{"compound": "ordered Ta0.25Nb0.75NO", "space_group": "C2, monoclinic", "method": "OFR2", "electron effective mass [m₀]": 0.38}
{"compound": "ordered Mg0.4Zn0.6S0.8Se0.2", "space_group": "Imm2, orthorhombic", "method": "HISS", "electron effective mass [m₀]": 0.22}
{"compound": "ordered BiSbS0.5Te2.5", "space_group": "P2/m, monoclinic", "method": "TASK", "electron effective mass [m₀]": 0.14}
{"compound": "AlGaSeSTe", "space_group": "Cc", "method": "WC", "electron effective mass [m₀]": 0.36}
{"compound": "Rb2Se5", "space_group": "C2/m, monoclinic", "method": "r2SCAN", "electron effective mass [m₀]": 0.65}
{"compound": "Ba2PoMnO6", "space_group": "Fm-3m, cubic", "method": "PBEsol", "remark": "not the ground state", "electron effective mass [m₀]": 0.33}
{"compound": "BaScAuS3", "space_group": "P21/m", "method": "N12", "electron effective mass [m₀]": 0.61}
{"compound": "ordered AtBr2.5Cl0.5", "space_group": "Cm, monoclinic", "method": "HSE06+D3(BJ)", "remark": "doubtful: it relaxed to a cell whose proportions differ from the given one's by over 8%", "electron effective mass [m₀]": 0.67}
{"compound": "Co3RhAs4P4", "space_group": "P1", "method": "optPBE-vdW", "remark": "doubtful", "electron effective mass [m₀]": 0.56}
{"compound": "RbNaZnS2", "space_group": "C2/c, monoclinic", "method": "PBEsol", "electron effective mass [m₀]": 0.26}
{"compound": "ordered InSiTe0.5S2.5", "system": "freestanding sheet", "method": "r2SCAN", "electron effective mass [m₀]": 0.60}
{"compound": "CdMg3Zn2Te6", "space_group": "Cm, monoclinic", "method": "r2SCAN", "electron effective mass [m₀]": 0.17}
{"compound": "MgCdZnS3", "space_group": "Imm2, orthorhombic", "method": "PBEsol", "electron effective mass [m₀]": 0.18}
{"compound": "Au3TaSe4", "space_group": "P-43m, cubic", "method": "PBEsol", "electron effective mass [m₀]": 0.17}
{"compound": "BiNO4", "space_group": "Aem2", "method": "SG4", "electron effective mass [m₀]": 0.81}
{"compound": "Ca2HgI4", "space_group": "R-3m, rhombohedral", "method": "rVV10", "electron effective mass [m₀]": 0.83}